DFT results

HSE06 on r2SCAN geometries predicts that an In atom (bonded to 6 O; 4.00 Å from the defect) at interstitial H (charge -1; as a hydroxyl; nearest metals Ga at 2.4 Å, In at 2.5 Å, Zn at 2.6 Å, In at 2.7 Å and Zn at 2.7 Å) in amorphous InGaZnO4 (cooled at 270 K/ps) (remark: such values missed their lab check, which had only other elements; a learned potential made the glass; it may ionize in a larger cell; metals trap two of the electrons, and in HSE06 such forms are almost never as stable as charge +1; includes a lasting rearrangement of the glass) has a quadrupole coupling C_Q of ¹¹⁵In of 132 MHz.
r2SCAN+rVV10 predicts that the reaction EtSH → SEt* + H* (by S-H scission, opening one of the surface's Si-O bonds; EtSH = ethanethiol) on methylated a-SiO2 slab modeling SiOCH, bearing 2.8 Si-CH3 groups and 1.4 OH groups per nm² (lateral cell area: 1.45 nm²) (remark: this method missed its lab check on barriers; one patch of a glass that a learned potential made; the slab may have a lower form) has an activation barrier (from the adsorbed state) of 1.49 eV and a transition-state energy (relative to the separated reactants) of 0.87 eV.
HSE06-D3(BJ)//r2SCAN+rVV10 predicts that the reaction [C2H3O2]* + Ru(tmm)(CO)3 → [C2H3O2]Ru(tmm)(CO)2* + CO (Ru(tmm)(CO)3 = tricarbonyl(trimethylenemethane)ruthenium) at a full inhibitor layer of acetic acid (bound by AcOH + OH* → C2H3O2* + H2O; 6.7 per nm²) on non-crystalline HfO2 with 6.7 surface OH groups per square nanometer (lateral cell area: 1.19 nm²) (remark: not checked against measurements; one patch of a glass that a learned potential made) has a reaction energy (from the separated reactants to the adsorbed products) of 0.53 eV and a reaction energy (from the separated reactants to the separated products) of 0.76 eV.
RPBE//rev-vdW-DF2 predicts that RuO2(ads) → RuO(ads) + O(ads) on Ru(0001) at a C precoverage of 3.9 nm⁻² (simulation cell of 1.02 nm² in the surface plane) (remark: the search may have missed a lower arrangement of the layer) has an activation barrier from the adsorbed reactant of 0.34 eV.